scalar-relativistic MP2 run on In + Pb system (two neutral atoms in free space), lowest-lying state found, central collision (b = 0), energy in the centre-of-mass frame (remark: not checked against measurements; lacks spin-orbit coupling, which matters here) finished: minimum approach distance at an energy of 1 eV = 2.153 Å, minimum approach distance at an energy of 3 eV = 2.029 Å, minimum approach distance at an energy of 10 eV = 1.802 Å, minimum approach distance at an energy of 30 eV = 1.560 Å, minimum approach distance at an energy of 100 eV = 1.285 Å
r2SCAN+rVV10 run on MeOH adsorbed on α-cristobalite SiO2(101) with 4.9 Si-CH3 per nm², coverage 0.61 per nm², intact finished: shortest H-bond length, O-H···O, measured from the adsorbate's H to the acceptor O = 2.11 Å, largest C-H bond length change, adsorbed minus free molecule = 0.007 Å, largest O-H bond length change, adsorbed minus free molecule = 0.005 Å, largest C-O bond length change, adsorbed minus free molecule = -0.001 Å